We ran HLE16 on the (100) facet of KSnBr3 (Cmcm) (t_film = 6.4 Å) and found that its ionization potential (IP) is 5.51 eV. When a neutral Pd vacancy (14-fold site) in YPd8Cu4 (C2/m) (26-atom cell) is calculated with r2SCAN, the average outward breathing displacement of the defect's nearest neighbours is -0.012 angstrom and the max. displacement of host atoms is 0.196 angstrom. When BaGaAl (P4/nmm) is calculated with PBEsol, the heat of formation is -0.43 eV atom⁻¹. When the (11-20) surface of MgHg3Te4 (R3m) (9.2 Å film) is calculated with r2SCAN, the ionization potential (IP) is 5.35 eV. When the (100) surface of IrRhNi2 (I-4m2) (5.4 Å film) is calculated with LDA, the workfunction is 5.30 eV. When CaRh2GeP (I4mm) is calculated with r2SCAN, the DOS near EF (about ±0.4 eV) is 0.470 states/eV per atom. We ran HSE06 on the (001) facet of Mo3Pt2N (P4_132) (t_film = 3.4 Å) (remark: doubtful: it includes the strain energy of another functional's geometry) and found that its E_surf is 2.84 J m-2. We ran PBEsol on a thin film exposing the (001) face of Sc5Bi4Se (film thickness ~15 Å, plane indexed on the ordered lattice, In replacing the outermost Bi atoms) and found that its calculated energy gap is 0.00 eV. When the (11-20) facet of Nb3CrAl2C2 (P3m1) (t_film = 7.6 Å) is calculated with LDA, the workfunction is 3.58 eV. When substitutional zinc on the gallium site in Ta5GaSi2 (Fmmm) (1 of 4 replaced) is calculated with r2SCAN, the lattice parameter a is 9.302 angstrom, the b lattice parameter is 9.301 angstrom, the c-axis lattice parameter is 11.89 angstrom, the average distance from the dopant site to its 10 nearest neighbors is 2.781 angstrom and the atomic volume change ΔΩ/Ω0 is -0.043 %. We ran PBEsol on CdGa2GeO6 (C2/c) (remark: doubtful) and found that its directionally averaged hole effective mass (harmonic mean) is 7.765 m_0. We ran r2SCAN on substitutional zinc on the indium site (site 2 of 2) in ordered In0.375Ga0.625Sb (P-4m2) (1 of 6 replaced) and found that its lattice parameter a is 8.819 angstrom, its c-axis lattice parameter is 6.286 angstrom, its average distance from the dopant site to its 4 nearest neighbors is 2.625 angstrom and its atomic volume change ΔΩ/Ω0 is -1.729 %. We ran r2SCAN on the neutral hafnium vacancy (site 1 of 2) in Hf2Zr2MoC5 (R3m) (30-atom host supercell) (remark: doubtful: the cells may differ in a second way, such as a distortion that only some of them made, so their differences needn't come from the stated change) and found that its DOS near EF (about ±0.4 eV) is 0.350 states/eV per atom. When the (10-10) surface of Pt3Cu2 (P-3m1) (9.4 Å film) is calculated with HISS (remark: doubtful: it includes the strain energy of another functional's geometry), the E_surf is 2.16 J m-2. We ran r2SCAN+D3(BJ) on a sheet of Hf3ZrTiSe10 (Cm) (1 layer) and found that its heat of formation is -1.41 eV atom⁻¹. When substitutional potassium on the strontium site in cubic perovskite CsSrF3 (1 of 8 replaced) is calculated with LDA (remark: doubtful: it includes the strain energy of another functional's geometry), the substitution energy is 7.06 eV. We ran PBEsol on a thin film exposing the (10-10) face of BaCu2Al (film thickness ~7 Å, plane indexed on the ordered lattice, Co replacing the outermost Cu atoms) (remark: doubtful) and found that its DOS near EF (about ±0.2 eV) is 0.840 states/eV per atom. We ran r2SCAN on Ca4Au2Ge (R-3m) and found that its DOS near EF (about ±0.4 eV) is 0.357 states/eV per atom. We ran PBEsol on Zn3NiO4 (Cmmm) (remark: not the ground state) and found that its heat of formation is -1.15 eV atom⁻¹. When substitutional tantalum on the calcium site in CaMgSn6 (P4/mmm) (1 of 4 replaced) is calculated with r2SCAN, the substitution energy is 3.13 eV. When Ge2SbTe3 (P2_1/m) is calculated with rVV10, the DOS near EF (about ±0.4 eV) is 0.293 states/eV per atom. We ran optB88-vdW on a (101) film of ZrTiAg (about 10 Å thick, with Li for the outermost Ag) and found that its DOS near EF (about ±0.2 eV) is 1.242 states/eV per atom, its spin polarization near the Fermi level is 0.99 % and its maximum site-projected spin moment is 0.432 μ_B. We ran r2SCAN on the neutral iridium vacancy in La4IrSe2S (P2/m) (32-atom host supercell, chemical potentials taken from the elemental phases) and found that its energy of formation is 1.99 eV. When Br substituting for Se (site 1 of 4) in HfSeTe (P3m1) (1 in 16) is calculated with LDA (remark: doubtful: it includes the strain energy of another functional's geometry), the substitution energy is -0.32 eV. When the (001) surface of TaNbN (P21/m) (10.8 Å film) is calculated with vdW-DF3-opt1, the calculated energy gap is 0.00 eV. We ran HSE06 on the (110) surface of Rh5Cu (P4/mmm) (7.6 Å film) and found that its calculated energy gap is 0.00 eV. We ran HSEsol on the (100) facet of BaAg2Al2 (P4/nmm) (t_film = 4.6 Å) and found that its DOS near EF (about ±0.2 eV) is 0.451 states/eV per atom. We ran HISS on RbZnInAs2 (C2/m) and found that its calculated smallest direct gap is 1.289 eV and its directionally averaged hole effective mass (harmonic mean) is 0.593 m_0. We ran rev-vdW-DF2 on the neutral palladium vacancy in Pd2NiTe6 (P-31m) (27-atom host supercell) and found that its DOS near EF (about ±0.4 eV) is 0.525 states/eV per atom. We ran PET-OMat-S (machine-learned potential) on CoNiAg14 (Cmmm) and found that its Hill shear modulus is 25.99 GPa, its VRH Young's modulus is 71.54 GPa, its Γ-point frequency of the computational cell's topmost phonon branch is 186.7 cm^-1, its ΔH_mix relative to NiAg7 (I4/mmm) and CoAg7 (I4/mmm) is 1.104 meV atom⁻¹, its Poisson's ratio (Hill) is 0.376 and its longitudinal sound speed in the polycrystalline material is 3.628 km/s. We ran HSE12s on Ti5NbC2N4 (P3m1) and found that its DOS near EF (about ±0.4 eV) is 0.265 states/eV per atom. We ran PBEsol on the neutral palladium vacancy (site 3 of 3) in Pd2Au3Cu (C2/m) (36-atom host supercell, chemical potentials taken from the elemental phases) and found that its energy of formation is 1.09 eV.